Computed values

At the r2SCAN meta-GGA level, Fe substituting for Pt in orthorhombic PtSi (Pnma) (1 in 16) shows a DOS within ~0.4 eV of E_F of 0.242 states/eV per atom.